Computed values

Ru_W–H_ad defect pair in a free-standing trigonal-prismatic (2H) WS2 monolayer
functional: dielectric-dependent range-separated hybrid r2SCAN
thermodynamically stable charge state with the Fermi level at mid-gap: 0.00 e
highest thermodynamically stable charge state: 1 e
minimum stable charge state: -1 e